{"formula": "CsDy₂Ag₃Te₅", "sg": "Cmcm", "xc": "r²SCAN+rVV10 shifted to the HSE06 gap", "long-wavelength refractive index": 2.88, "high-frequency dielectric constant": 8.32, "refractive index n (λ = 589 nm)": 3.52, "long-wavelength birefringence": 0.156, "birefringence Δn at 589 nm": 0.220, "photon energy hν at the 1 per micron onset of direct absorption [eV]": 2.09}
{"formula": "ScZr₃F₁₅", "sg": "R3̄c", "xc": "r²SCAN shifted to the HSE06 gap", "long-wavelength refractive index": 1.58, "high-frequency dielectric constant": 2.50, "refractive index n (λ = 589 nm)": 1.59, "long-wavelength birefringence": 0.005, "birefringence Δn at 589 nm": 0.005, "Abbe number Vd": 74}
{"formula": "Mn(SO₄)₂", "sg": "C2/m", "xc": "r²SCAN+U+rVV10 shifted to the HSE06 gap", "long-wavelength refractive index": 1.96, "high-frequency dielectric constant": 3.85, "refractive index n (λ = 589 nm)": 2.09, "long-wavelength birefringence": 0.433, "birefringence Δn at 589 nm": 0.620, "Abbe number Vd": 7.5}
{"formula": "Fe₄Ti₂O₉", "sg": "Cc", "xc": "r²SCAN+U shifted to the HSE06 gap", "long-wavelength refractive index": 2.44, "high-frequency dielectric constant": 5.94, "refractive index n (λ = 589 nm)": 2.41, "long-wavelength birefringence": 0.157, "birefringence Δn at 589 nm": 0.339, "photon energy hν at the 1 per micron onset of direct absorption [eV]": 1.64}
{"formula": "SnI₄", "sg": "P4̄3m", "xc": "r²SCAN shifted to the HSE06 gap+SOC", "long-wavelength refractive index": 2.18, "high-frequency dielectric constant": 4.74, "refractive index n (λ = 589 nm)": 2.34, "photon energy hν at the 1 per micron onset of direct absorption [eV]": 1.47, "calculated excess of the optical onset over the energy gap [eV]": 0.06, "photon energy hν at the 10 per micron onset of direct absorption [eV]": 2.90, "experimental value": "SnI4 (Pa-3): refractive index = 2.161 (single crystal, at 535 nm)"}
{"formula": "CsAgSe", "sg": "Cmcm", "xc": "r²SCAN+rVV10 shifted to the HSE06 gap", "long-wavelength refractive index": 2.07, "high-frequency dielectric constant": 4.29, "refractive index n (λ = 589 nm)": 2.21, "long-wavelength birefringence": 0.325, "birefringence Δn at 589 nm": 0.471, "Abbe number Vd": 8.5}
{"formula": "ordered Cs₀.₅Rb₀.₅GaBr₄", "sg": "R3̄", "xc": "r²SCAN+rVV10 shifted to the HSE06 gap", "long-wavelength refractive index": 1.75, "high-frequency dielectric constant": 3.05, "refractive index n (λ = 589 nm)": 1.78, "long-wavelength birefringence": 0.006, "birefringence Δn at 589 nm": 0.008, "Abbe number Vd": 32}
{"formula": "Sr₂CuAgP₂", "sg": "P6̄m2", "xc": "r²SCAN shifted to the HSE06 gap", "long-wavelength refractive index": 3.17, "high-frequency dielectric constant": 10.0, "refractive index n (λ = 589 nm)": 3.91, "long-wavelength birefringence": 0.471, "birefringence Δn at 589 nm": 0.772, "photon energy hν at the 1 per micron onset of direct absorption [eV]": 1.16}
{"formula": "Sr₂PdPtO₆", "sg": "R3̄", "xc": "r²SCAN shifted to the HSE06 gap", "long-wavelength refractive index": 3.66, "high-frequency dielectric constant": 13.4, "refractive index n (λ = 589 nm)": 4.31, "long-wavelength birefringence": 0.171, "birefringence Δn at 589 nm": 0.218, "photon energy hν at the 1 per micron onset of direct absorption [eV]": 1.30}
{"formula": "BiTi4S8", "sg": "C2", "xc": "r²SCAN shifted to the HSE06 gap", "long-wavelength refractive index": 3.57, "high-frequency dielectric constant": 12.8, "refractive index n (λ = 589 nm)": 3.33, "long-wavelength birefringence": 0.875, "birefringence Δn at 589 nm": 1.239, "photon energy hν at the 1 per micron onset of direct absorption [eV]": 1.07}
{"formula": "Cs₂FeCr(CN)₆", "sg": "Fm3̄m", "xc": "r²SCAN shifted to the HSE06 gap", "long-wavelength refractive index": 2.01, "high-frequency dielectric constant": 4.03, "refractive index n (λ = 589 nm)": 1.68, "photon energy hν at the 1 per micron onset of direct absorption [eV]": 1.86, "calculated excess of the optical onset over the energy gap [eV]": 0.10, "photon energy hν at the 10 per micron onset of direct absorption [eV]": 1.87}
{"formula": "SrInIO₆", "sg": "P3̄1c", "xc": "r²SCAN shifted to the HSE06 gap", "long-wavelength refractive index": 1.79, "high-frequency dielectric constant": 3.19, "refractive index n (λ = 589 nm)": 1.81, "long-wavelength birefringence": 0.044, "birefringence Δn at 589 nm": 0.046, "Abbe number Vd": 43}
{"formula": "C16H14CuN8", "sg": "P21/c", "xc": "r²SCAN+rVV10 shifted to the HSE06 gap", "long-wavelength refractive index": 1.85, "high-frequency dielectric constant": 3.43, "refractive index n (λ = 589 nm)": 1.90, "long-wavelength birefringence": 0.246, "birefringence Δn at 589 nm": 0.280, "Abbe number Vd": 22}
{"formula": "CaGdCuSe₂S", "sg": "Cmcm", "xc": "r²SCAN shifted to the HSE06 gap", "long-wavelength refractive index": 2.62, "high-frequency dielectric constant": 6.86, "refractive index n (λ = 589 nm)": 2.86, "long-wavelength birefringence": 0.056, "birefringence Δn at 589 nm": 0.061, "photon energy hν at the 1 per micron onset of direct absorption [eV]": 2.40}
{"formula": "Tl2Hg2PaI6", "sg": "C2/m", "xc": "r²SCAN+rVV10 shifted to the HSE06 gap", "long-wavelength refractive index": 2.15, "high-frequency dielectric constant": 4.61, "refractive index n (λ = 589 nm)": 2.24, "long-wavelength birefringence": 0.124, "birefringence Δn at 589 nm": 0.145, "photon energy hν at the 1 per micron onset of direct absorption [eV]": 3.56}
{"formula": "Pr₂Te₄O₁₁", "sg": "C2/c", "xc": "r²SCAN shifted to the HSE06 gap", "long-wavelength refractive index": 2.05, "high-frequency dielectric constant": 4.21, "refractive index n (λ = 589 nm)": 2.11, "long-wavelength birefringence": 0.216, "birefringence Δn at 589 nm": 0.242, "Abbe number Vd": 27}